Crystal  Symmetry  System  Functional  Remark  Result
PdPt3Ge2Si2  Pm  -  PET-OMat-S (machine-learned potential)  -  E_form -0.55 eV/atom
Si3GeSn2  P3m1  neutral Ge monovacancy, 24-atom cell  DFT (r2SCAN)  -  average outward relaxation of the first-neighbor shell around the defect -0.498 Å; maximum host-atom displacement Δr_max 1.234 Å
indium gallium aluminum phosphide In2Ga2AlP5  R3m  (11-20) surface plane, 8.0 Å film  DFT-LDA  -  electron affinity χ 4.29 eV
HfSnS2Se2  P2/m  -  PBE+D3(BJ)  -  K_0 35 GPa
rutile VO2  P42/mnm  -  DFT-LDA  -  density of states N(E) averaged over approximately E_F ± 0.2 eV 0.538 states/eV per atom; spin polarisation near the Fermi level 85.54 %; largest local spin magnetic moment μ_spin 1.120 μB
titanium tungsten aluminum carbide Ti3W3Al2C4  P-3m1  Hf at the W position (3-fold site), 11.1% Hf  DFT (PBE)  -  unit-cell edge length a 3.074 Å; unit cell dimension c 18.65 Å; average distance from the dopant site to its 3 nearest neighbors 2.213 Å; volumetric strain based on volume per atom 0.872 %
scandium aluminum nitride Sc3Al2N5  C2/m  (100) surface plane, 13.9 Å film  HSE06+D3(BJ)  -  electron affinity χ 2.97 eV
B1 HfN  -  O at the N position, 1 in 27  DFT (r2SCAN)  doubtful  ΔE_sub -0.84 eV